DFT results

formula, space group, case, method, electron work function [eV]
D019 Zr3Al, -, (30-31) slab, r²SCAN, 3.64
Th5Be4Ga2Ge2Si3, P-6m2, (0001) slab, r²SCAN, 4.39
ScMo2N4, Pnnm, (501) slab, r²SCAN, 4.02
SrRhGe3, I4mm, (100) surface, r²SCAN, 3.79
PtIn, C2/m, (10-1) surface, r²SCAN, 4.56
Sr4Mg3, I4/mmm, (110) slab, r²SCAN, 2.76
LaNi3Ge3, C2/m, "(20-3) slab, spin polarisation off", r²SCAN, 4.04
TiW2Au, P42/mmc, (111) surface, r²SCAN, 4.23
Mn3FeCo4Bi2, I4/mmm, (001) slab, r²SCAN, 3.84
PdPtGaAl, P2_1, (102) slab, r²SCAN, 4.81
CeTaC2, Pnma, (102) slab, r²SCAN, 2.91
YPb2Ge, Cmcm, (061) slab, LDA, 4.19
TiNiRh2, P4/mmm, (110) slab, r²SCAN, 4.19
Nb2S3, P6_3/mmc, (0001) slab, r²SCAN, 5.83
HfPt2, I4/mmm, (103) surface, r²SCAN, 4.39
Mo3Sb, Pm-3n, (210) surface, PBEsol, 4.36